RbMnCl3 (Pm-3m): theory against experiment

### Néel temperature
| source | value | notes |
|---|---|---|
| r²SCAN+U | 91 K | calculated |
| r²SCAN+U+rVV10 fit to orders, Monte Carlo | 103 K | calculated |
| r²SCAN+U fit to orders, Monte Carlo | 91 K | calculated |
| lab | 112.5 K | cubic, high-pressure phase |

### Curie-Weiss temperature
| source | value | notes |
|---|---|---|
| r²SCAN+U | -165 K | calculated |
| r²SCAN+U+rVV10 fit to orders | -187 K | calculated |
| r²SCAN+U fit to orders | -165 K | calculated |
| lab | -263 K | cubic, high-pressure phase |

### Lattice constant a
| source | value | notes |
|---|---|---|
| DFT-r2SCAN | 5.029 Å | calculated |
| DFT-PBEsol | 4.951 Å | calculated |
| lab | 5.058 Å | cubic perovskite, high-pressure phase quenched to ambient conditions |